Calculated properties

Compound; System; Method; Total magnetic moment per cell [Bohr magnetons]; Maximum site-projected spin moment [Bohr magnetons]
zinc metagermanate ilmenite; Ge-site Na (Na_Ge), 1/8 substitution; DFT (r2SCAN); 3; 0.440